{"compound": "ZrO2:Sn (Pca2₁, Sn on 6.25% of cation sites)", "system": "film orientation (001), biaxial strain -2%, one Zr30Sn2O64 SQS, switching path: uniform, via Pbcm, oxygen through the cation planes", "method": "r2SCAN+rVV10", "mean anion shift relative to the cation sublattice [Å]": 0.685, "effective charge of an anion over its travel [e]": -1.97}
{"compound": "wurtzite ZnO with Na on 16.7% of the cation sites and B on 16.7% of the cation sites", "system": "stress-free, one quasi-random Zn32Na8B8O48 cell, uniform polarization reversal through the layered hexagonal structure", "method": "r2SCAN+rVV10", "mean anion shift relative to the cation sublattice [Å]": 1.211, "effective charge of an anion over its travel [e]": -2.05}
{"compound": "polar orthorhombic (Pca21) HfO2 with Sc on 12.5% of the cation sites and W on 6.25% of the cation sites", "system": "stress-free, one quasi-random Hf26Sc4W2O64 cell, uniform polarization reversal with the polar and spacer layers swapping roles", "method": "r2SCAN+rVV10", "mean anion shift relative to the cation sublattice [Å]": 0.531, "effective charge of an anion over its travel [e]": -1.94}
{"compound": "Pca2₁ HfO2 with 12.5% Gd on cation sites, compensated by vacancies on 3.12% of O sites", "system": "film orientation (111), biaxial strain 0%, one Hf28Gd4O62 SQS, switching path: uniform, via Pbcm, oxygen through the cation planes", "method": "r2SCAN+rVV10", "mean anion shift relative to the cation sublattice [Å]": 0.756, "effective charge of an anion over its travel [e]": -2.02}
{"compound": "polar orthorhombic HfO2 (space group Pca2_1) with 6.25% of the cations replaced by Ca and 6.25% by W", "system": "zero stress, single Hf28Ca2W2O64 SQS, homogeneous polarization switching via the tetragonal phase", "method": "r2SCAN+rVV10", "mean anion shift relative to the cation sublattice [Å]": 0.564, "effective charge of an anion over its travel [e]": -1.96}
{"compound": "polar orthorhombic HfO2 (space group Pca2_1) with 6.25% of the cations replaced by Sr and 12.5% by Ta", "system": "zero external stress, single Hf26Ta4Sr2O64 SQS cell, concerted ferroelectric switching by O migration across the cation layers via Pbcm", "method": "r2SCAN+rVV10", "mean anion shift relative to the cation sublattice [Å]": 0.753, "effective charge of an anion over its travel [e]": -2.02}
{"compound": "wurtzite GaN co-doped with Sr (4.17% of cation sites) and Si (4.17% of cation sites)", "system": "σ = 0, Ga44Sr2Si2N48 SQS (one configuration), homogeneous P reversal, wurtzite → h-BN-like → inverted wurtzite", "method": "r2SCAN+rVV10", "mean anion shift relative to the cation sublattice [Å]": 1.283, "effective charge of an anion over its travel [e]": -2.97}
{"compound": "wurtzite AlN with Mg on 16.7% of the cation sites and Si on 16.7% of the cation sites", "system": "(0001) film at +3% biaxial strain, one quasi-random Al32Mg8Si8N48 cell, uniform polarization reversal through the layered hexagonal structure", "method": "r2SCAN+rVV10", "mean anion shift relative to the cation sublattice [Å]": 1.065, "effective charge of an anion over its travel [e]": -3.07}
{"compound": "cation–anion codoped Pca2₁ ZrO2 (Al on 6.25% of cation sites, H on 3.12% of anion sites)", "system": "zero external stress, single Zr30Al2O62H2 SQS cell, concerted ferroelectric switching by O migration across the cation layers via Pbcm", "method": "r2SCAN+rVV10", "mean anion shift relative to the cation sublattice [Å]": 0.756, "effective charge of an anion over its travel [e]": -2.03}
{"compound": "polar orthorhombic (Pca21) Hf0.5Zr0.5O2 with N on 3.12% of the anion sites and F on 3.12% of the anion sites", "system": "stress-free, one quasi-random Hf16Zr16O60N2F2 cell, uniform polarization reversal through the tetragonal structure", "method": "r2SCAN+rVV10", "mean anion shift relative to the cation sublattice [Å]": 0.563, "effective charge of an anion over its travel [e]": -1.89}
{"compound": "Pca2₁ HfO2 with 6.25% Gd on cation sites, compensated by vacancies on 1.56% of O sites", "system": "film orientation (001), biaxial strain -2%, one Hf30Gd2O63 SQS, switching path: uniform, via Pbcm, oxygen through the cation planes", "method": "r2SCAN+rVV10", "mean anion shift relative to the cation sublattice [Å]": 0.692, "effective charge of an anion over its travel [e]": -1.98}
{"compound": "polar orthorhombic (Pca21) Hf0.5Zr0.5O2 with Ca on 6.25% of the cation sites and compensating vacancies on 3.12% of the O sites", "system": "(001) film at +2% biaxial strain, one quasi-random Hf15Zr15Ca2O62 cell, uniform polarization reversal with oxygen crossing the cation planes, through Pbcm", "method": "r2SCAN+rVV10", "mean anion shift relative to the cation sublattice [Å]": 0.725, "effective charge of an anion over its travel [e]": -2.04}
{"compound": "N-substituted o-ZrO2 (Pca2₁, polar) with N on 3.12% of anion sites and compensating vacancies on 1.56% of O sites", "system": "(001) film, -2% biaxial strain, Zr32O61N2 supercell, uniform switching with polar and spacer layers exchanging roles", "method": "r2SCAN+rVV10", "mean anion shift relative to the cation sublattice [Å]": 0.576, "effective charge of an anion over its travel [e]": -2.08}
{"compound": "wurtzite ZnO with Be on 8.33% of the cation sites", "system": "(0001) film at -2% biaxial strain, one quasi-random Zn44Be4O48 cell, uniform polarization reversal through the layered hexagonal structure", "method": "r2SCAN+rVV10", "mean anion shift relative to the cation sublattice [Å]": 1.362, "effective charge of an anion over its travel [e]": -1.95}
{"compound": "Pca2₁ Hf0.75Zr0.25O2 with 6.25% Ca on cation sites, compensated by vacancies on 3.12% of O sites", "system": "zero stress, single Hf23Zr7Ca2O62 SQS, homogeneous polarization switching via the tetragonal phase", "method": "r2SCAN+rVV10", "remark": "the tetragonal structure is distorted", "mean anion shift relative to the cation sublattice [Å]": 0.493, "effective charge of an anion over its travel [e]": -1.96}
{"compound": "ZrO2:Ce (Pca2₁, Ce on 6.25% of cation sites)", "system": "film orientation (001), biaxial strain +3%, one Zr30Ce2O64 SQS, switching path: uniform, via Pbcm, oxygen through the cation planes", "method": "r2SCAN+rVV10", "mean anion shift relative to the cation sublattice [Å]": 0.791, "effective charge of an anion over its travel [e]": -2.11}